r²SCAN+rVV10 predicts that Ag<sub>2</sub>Zn(CO<sub>3</sub>)<sub>2</sub> (space group R-3) has a V/N of 10.9 Å^3/atom.
r²SCAN+rVV10 gives the ScGa<sub>7</sub>Se<sub>20</sub>(001) surface (space group Cm) a surface energy σ of 0.23 J/m².
HSE06 gives CsBi<sub>2</sub>CuS<sub>4</sub> (space group Cmc2<sub>1</sub>) a calculated electronic band gap of 1.27 eV.
r²SCAN+rVV10 gives YSb3Te6 (space group R-3m) a volumetric mass density of 6.03 g/cm^3, a formation energy ΔE<sub>cp</sub> relative to the most competing phases of 13 meV/atom and a cohesive energy (E<sub>coh</sub>) of 3.28 eV atom⁻¹.